DFT results

1. interfacial Cu in the Rh(111)/N-TaN(0001) coincidence interface (N-terminated TaN, WC structure type), solute coverage 1 atom per 1.00 nm², 16:13 coincidence cell, 13.9° rotation, TaN strained 1.5% and 1.5%: r2SCAN meta-GGA (remark: not checked against measurements; an idealized interface, with no sites tried inside the TaN) segregation energy at the preferred site with respect to the substitutional position in bulk Rh (negative = exothermic) -0.55 eV
2. Pd solute at the Σ3 (112)[11̄0] STGB in fcc Rh, solute on the Rh site 1.4 Å away from the interface plane, boundary area of 0.71 nm² per solute atom: r2SCAN meta-GGA (remark: this method missed its lab check) E_seg relative to a substitutional site in bulk Rh (negative if bound) -0.01 eV